First-principles data

methylated amorphous SiO2 (a model of SiOCH), with 2.8 Si-CH3 and 1.4 OH per nm², reaction OH* + pyrrole → NC4H4* + H2O, 1.45 nm² cell, gas at 10 Pa / transition-state theory on rev-vdW-DF2//r2SCAN+rVV10 (remark: this method missed its lab check on sticking probabilities; one patch of a glass that a learned potential made; the slab may have a lower form) / Arrhenius activation energy of the reaction from the adsorbed state at 250 °C 1.82 eV / common logarithm of the forward reaction rate coefficient (per second, from the adsorbed state) at 250 °C -5.8 / log10 of the reverse rate constant in s⁻¹ at 250 °C -0.4 / log10 γ (γ = reaction probability per collision) at 250 °C -17.0